Calculated properties

| Formula | Space group | Method | Remark | Excess enthalpy over a mechanical mixture of Pm$\bar{3}$m VPd$_3$ and Pm$\bar{3}$m VAu$_3$ [meV/atom] |
|---|---|---|---|---|
| V2Pd3Au3 | Fmmm | HSE06 | doubtful: it includes the strain energy of another functional's geometry | -90.78 |